According to harmonic transition-state theory on optB88-vdW//rev-vdW-DF2, the reaction Ti(N(CH3)2)Cl* → Ti(N(CH3)2)* + Cl* on N/Ti-terminated TiN(100) (remark: the same calculation in rev-vdW-DF2 missed its lab check on barriers) has a log10 of the forward rate coefficient in s⁻¹ at 200 °C of -4.0, a log10 of the forward rate coefficient in s⁻¹ at 300 °C of -1.1, a log10 of the forward rate coefficient in s⁻¹ at 400 °C of 1.0 and a log10 of the reverse rate constant in s⁻¹ at 300 °C, per site at unit coverages of 12.1. According to scalar-relativistic r2SCAN, a free pair of neutral argon and molybdenum atoms (lowest-energy state found, separate α and β spatial orbitals) has a ⟨S²⟩ value at R = 1.2 Å of 6.01, a ⟨S²⟩ value at R = 1.3 Å of 6.02, a ⟨S²⟩ value at R = 1.4 Å of 6.03, a ⟨S²⟩ value at R = 1.5 Å of 6.03, a ⟨S²⟩ value at R = 1.6 Å of 6.03 and a ⟨S²⟩ value at R = 1.8 Å of 6.04. According to dielectric-dependent range-separated hybrid r2SCAN, Nb_W in free-standing monolayer 2H-WSe2 under 4% biaxial tensile strain (remark: a charge is only barely stable; such values missed their lab check) has a (1+/0) donor level above the valence band of 0.03 eV, a (1+/0) donor level below the conduction band of 1.93 eV and an ε(+1/0) vs. vacuum of -5.82 eV. At the r2SCAN level, the indium-carbon pair (In(Si)–C(i)) in diamond cubic Si (charge -1, Cs symmetry, local vibrational mode: the 3rd highest of 3, mostly of atoms other than the defect's C) shows a wave number within the harmonic approximation of 545 cm-1 and a harmonic frequency calculated in the 64-atom host supercell with one k-point of 551 cm-1. According to LAK on r2SCAN geometries, an O atom (bonded to 1 In and 2 Ga; 3.19 Å from the defect) at an O vacancy holding one H (charge +1; as H on metal; the missing O was bonded to 2 In and 2 Zn; nearest metals In at 2.0 Å, Zn at 2.2 Å, Zn at 2.2 Å, In at 2.6 Å and Zn at 3.2 Å) in am-InGaZnO4 (remark: such values missed their lab check; a learned potential made the glass; the sign means little, as η is near 1) has an oxygen-17 quadrupolar coupling C_Q of -4.47 MHz. According to PBE0-D3(BJ)//ωB97X-D3(BJ), the gas-phase dissociation SiMe3(NH2) → SiMe3 + NH2 (remark: not checked against measurements) has a bond dissociation energy D_0 of 4.44 eV. At the PBE0-D3(BJ)/SMD//B3LYP-D4 level, the aqueous cleavage of the Si-O bond of SiF3-OB(OH)3⁻ (a cluster model of borosilicate glass) by F⁻ (explicit solvation by 3 further H2O, 1 mol dm⁻³ etchant, by an associative mechanism) (remark: this method missed its lab check; the change with temperature is unreliable; continuum solvation is poor at so high a charge) shows a log10 of the pseudo-first-order Eyring rate constant per bond in s⁻¹ at 80 °C and 1 mol/L etchant of 3.5. At the HSE06 level, interstitial O in amorphous In-Ga-O with an In/Ga atomic ratio of 1/5 (electron chemical potential at the CBM, ½O2 as the reservoir) (remark: a learned potential made the glass; not checked against measurements, and a related check on crystals missed) shows a site-to-site variation (standard deviation) of ΔHf for the defect with charge 0 of 0.14 eV and a site-to-site variation (standard deviation) of ΔHf for the defect with charge -2 of 0.42 eV.